Simulation summary

Compound  Symmetry  Theory  E_f [eV atom⁻¹]
Cr2NiB2  Immm  DFT (r2SCAN)  -0.34
BaMg₄Sn₃  P4/mmm, #123  DFT (r2SCAN)  -0.46